r2SCAN with spin–orbit coupling predicts that electrons as charge carriers in AgGaGeSe$_{4}$ in I-4, tetragonal has a thermopower at 600 K for a doping level of 1e+18 cm⁻³ of -384 uV/K, a thermopower at 600 K for a doping level of 1e+19 cm⁻³ of -201 uV/K, a thermopower at 600 K for a doping level of 1e+20 cm⁻³ of -107 uV/K and a thermopower at 600 K for a doping level of 1e+21 cm⁻³ of -82 uV/K.
HSE06 with spin–orbit coupling gives p-type conduction in MgZn$_{2}$S$_{3}$ in Cmc2$_{1}$, orthorhombic a thermopower at 600 K for a doping level of 1e+18 cm⁻³ of 696 uV/K, a thermopower at 600 K for a doping level of 1e+19 cm⁻³ of 498 uV/K, a thermopower at 600 K for a doping level of 1e+20 cm⁻³ of 304 uV/K and a thermopower at 600 K for a doping level of 1e+21 cm⁻³ of 134 uV/K.